Simulation summary

HISS predicts that a Fe atom occupying a Pd lattice site in orthorhombic Pt5Pd2Zn in Pbam (1 in 8) has a DOS within ~0.4 eV of EF of 0.459 states/eV per atom, a near-EF spin polarization of -25.62 %, a net spin magnetic moment per cell of 11.86 μ_B and a maximum site-projected spin moment of 3.862 μ_B. HISS predicts that a Cu atom occupying a Zn lattice site in cubic ScAuZnIn in F-43m (1 in 8) has a DOS within ~0.4 eV of EF of 0.234 states/eV per atom. hybrid DFT (HSE06) predicts that a neutral N vacancy (site 3 of 3) in B6N3P2As in P3m1 (48-atom cell) has a DOS within ~0.4 eV of EF of 0.067 states/eV per atom. hybrid DFT (HSE06) predicts that neutral antisite Pt on the Ga sublattice (site 2 of 3) in tetragonal Ca2PtZn3Ga4 in P-4m2 (30-atom cell) has a DOS within ~0.4 eV of EF of 0.359 states/eV per atom. revTPSS predicts that trigonal Au7In3 in P-3c1 has a DOS within ~0.4 eV of EF of 0.246 states/eV per atom. DFT-LDA predicts that a neutral C interstitial in Mg12In3Bi in P4/mmm (32-atom cell) (remark: doubtful) has a DOS within ~0.4 eV of EF of 0.369 states/eV per atom. DFT (r2SCAN) gives neutral B in an interstitial position in tetragonal Y2Ir4GeSi3 in P-4m2 (30-atom cell) a DOS within ~0.4 eV of EF of 0.364 states/eV per atom. AM05 predicts that neutral antisite Ta on the W sublattice (14-fold site) in monoclinic Ta2W3Mo2 in C2/m (28-atom cell) has a DOS within ~0.4 eV of EF of 0.562 states/eV per atom. HSEsol predicts that a W atom occupying a Ta lattice site (site 2 of 2) in tetragonal ZrTa4C5 in I4/mmm (1 in 20) has a DOS within ~0.4 eV of EF of 0.245 states/eV per atom. hybrid DFT (HSE06) gives neutral H in an interstitial position in tetragonal VMoPt14 in P4/mmm (32-atom cell) a DOS within ~0.4 eV of EF of 0.632 states/eV per atom, a near-EF spin polarization of 10.39 %, a net spin magnetic moment per cell of 3.023 μ_B and a maximum site-projected spin moment of 1.889 μ_B. r2SCAN+rVV10 gives cubic HfZrIrNi in F-43m a DOS within ~0.4 eV of EF of 0.810 states/eV per atom. rMS-RPBEl gives neutral H in an interstitial position in rhombohedral NaIrPb2O6 in R3 (40-atom cell) a DOS within ~0.4 eV of EF of 0.368 states/eV per atom. hybrid DFT (HSE06) gives neutral B in an interstitial position in monoclinic Pt2Ni6Ge3Si5 in Pm (32-atom cell) a DOS within ~0.4 eV of EF of 0.232 states/eV per atom. MVS gives tetragonal Ta14WMo in P4/mmm a DOS within ~0.4 eV of EF of 1.095 states/eV per atom. optB88-vdW predicts that a neutral Bi self-interstitial in rhombohedral Ca2BiSb in R3m (32-atom cell) has a DOS within ~0.4 eV of EF of 0.292 states/eV per atom. DFT (r2SCAN) gives a neutral C interstitial in Y5CN4 in R-3m (30-atom cell) a DOS within ~0.4 eV of EF of 0.104 states/eV per atom.